DFT results

PBEsol predicts that a neutral Si vacancy (site 2 of 2) in GeSi5N8 in I-4 (28-atom cell, from the pure elements) has a formation energy of 10.5 eV.
PBEsol predicts that a neutral Pb vacancy defect in a sheet of PbSiCTe (36-atom supercell, referenced to the pure elements) has a formation energy of 3.3 eV.
r2SCAN gives a neutral O vacancy defect (site 4 of 5) in NbLi<sub>4</sub>KO<sub>5</sub> in P-1 (44-atom supercell, referenced to the pure elements) a formation energy of 6.5 eV.
PET-MAD-S 1.6 (machine-learned potential) predicts that a neutral Hf vacancy defect (3-fold site) in WHfN<sub>2</sub> in P3 (36-atom supercell, referenced to the pure elements) has a formation energy of 4.5 eV.
PBEsol gives a neutral W vacancy in W2MoSi6 in Fmmm (27-atom cell, from the pure elements) (remark: doubtful: it includes the strain energy of another functional's geometry) a formation energy of 3.6 eV.
vdW-DF2 gives a neutral Pt vacancy defect (next to 5 Mo and 7 Pt) in Pt<sub>6</sub>Mo<sub>2</sub>W in C2/m (27-atom supercell, referenced to the pure elements) (remark: doubtful: it includes the strain energy of another functional's geometry) a formation energy of 0.4 eV.
PET-OMAD-S (machine-learned potential) predicts that a neutral S vacancy defect in MoTaS<sub>2</sub>Se<sub>2</sub> in P-6m2 (24-atom supercell, referenced to the pure elements) (remark: doubtful: it includes the strain energy of another functional's geometry) has a formation energy of 3.2 eV.
MACE-MPA-0 (machine-learned potential) gives a neutral H interstitial in AlB3N4 in Pm (32-atom cell, from the pure elements) (remark: doubtful: it includes the strain energy of another functional's geometry) a formation energy of 1.0 eV.
PBEsol predicts that a neutral Ni-on-In antisite (6-fold site) in Ni3In2S2 in R-3m (28-atom cell, from the pure elements) has a formation energy of 2.4 eV.
rev-vdW-DF2 gives a neutral Fe vacancy defect (next to 8 Fe) in NiPtFe<sub>6</sub> in P4/mmm (32-atom supercell, referenced to the pure elements) (remark: doubtful: it includes the strain energy of another functional's geometry) a formation energy of 1.8 eV.
r2SCAN gives a neutral Cr vacancy in spinel CdCr2S4 in Fd-3m (28-atom cell, from the pure elements) a formation energy of 5.6 eV.
r2SCAN gives the neutral Th self-interstitial in Cr<sub>2</sub>ThSi<sub>2</sub> in I4/mmm (25-atom supercell, referenced to the pure elements) (remark: doubtful: it includes the strain energy of another functional's geometry) a formation energy of 12.9 eV.
LDA gives neutral interstitial Cu in Sc<sub>2</sub>Ge<sub>2</sub>Te<sub>5</sub> in P-3m1 (36-atom supercell, referenced to the pure elements) a formation energy of 0.6 eV.
LDA predicts that a neutral Si vacancy defect in ordered Ge<sub>1.5</sub>Si<sub>1.5</sub>N<sub>4</sub> in P31c (28-atom supercell, referenced to the pure elements) (remark: doubtful: it includes the strain energy of another functional's geometry) has a formation energy of 12.9 eV.
PET-OMat-S (machine-learned potential) predicts that a neutral Zn vacancy in ZnInAlO4 in R3m (49-atom cell, from the pure elements) has a formation energy of 5.5 eV.
r2SCAN predicts that neutral Al on the Pd site in delta-Al<sub>3</sub>Pd<sub>2</sub> in P-3m1 (30-atom supercell, Al-rich conditions) has a formation energy of 0.0 eV.